DFT results

Task: estimate the PET-OMat-S (machine-learned potential) result for Sr2Rh3Zn in R-3m.
Answer: volume 20 Å^3/atom

Task: estimate the HSE06 result for Au5Se in P-62m (remark: doubtful: it includes the strain energy of another functional's geometry).
Answer: enthalpy of formation 0.2 eV atom⁻¹

Q: What does LDA give for Sn3SSe5 in P3m1 (remark: doubtful: it includes the strain energy of another functional's geometry)?
A: The enthalpy of formation is -0.3 eV atom⁻¹.

Q: What does PBEsol give for ScInSb2Te6 in Imm2?
A: The volume is 30 Å^3/atom.

Task: estimate the r2SCAN result for Hf3PtS3Se5 in P3m1.
Answer: hole effective mass mh* harmonically averaged over directions 0.287 mₑ

Task: estimate the HSE06 result for Zr2TaNbGe2 in Immm (+3% biaxial strain in the (001) plane, other dimensions held).
Answer: electronic DOS in a window of about ±0.2 eV centered on the Fermi energy 0.376 states/eV per atom, elastic strain energy 36.61 meV/atom and half-trace of the in-plane stress tensor (compression negative) 9.841 GPa

Task: estimate the PET-OMat-S+D3(BJ) (machine-learned potential) result for OsSi4P4 in P1 (+3% uniaxial strain along [010]).
Answer: volume 17 Å^3/atom

Q: What does r2SCAN give for B4PAs2Sb in Pmm2 (-0.5% biaxial strain in the (100) plane)?
A: The elastic strain energy is 0.835 meV/atom and the half-trace of the in-plane stress tensor (compression negative) is -1.807 GPa.

Q: What does TM give for CuAg2Al in I4/mmm?
A: The volume is 15 Å^3/atom.

Q: What does r2SCAN give for LaSc2RhZn2 in I4mm?
A: The mass density is 6.258 g/cm3, the mean NN distance is 2.896 Å, the a-axis lattice constant is 4.823 Å, the lattice parameter c is 21.10 Å, the average distance from Sc to its 8 nearest neighbors is 2.950 Å and the average distance from La to its 8 nearest neighbors is 3.061 Å.

Task: estimate the r2SCAN result for HfCu4Zn in F-43m.
Answer: electronic DOS in a window of about ±0.2 eV centered on the Fermi energy 0.172 states/eV per atom, directionally averaged bare plasma frequency 2.103 eV and ρ × λ (directional average) 48.90 10⁻¹⁶ Ω m²

Task: estimate the SevenNet-0 (machine-learned potential) result for CdIn4P4Se in R3m (+1.2% shear strain between [1-100] and [11-20]).
Answer: elastic strain energy 0.334 meV/atom and τ_shear 0.328 GPa

Q: What does PBEsol give for In2BiP in P-4m2?
A: The volume is 31 Å^3/atom.

Q: What does HSE06 give for BAl4As4Sb in Imm2?
A: The calculated smallest direct gap is 1.156 eV.

Task: estimate the TM result for Ga3BP4 in P-4m2.
Answer: enthalpy of formation -0.2 eV atom⁻¹

Q: What does HSE06+D3(BJ) give for MgNbVO2F8 in Cm (+3.6% uniaxial strain along [100], other dimensions held)?
A: The calculated VBM–CBM gap is 4.8 eV.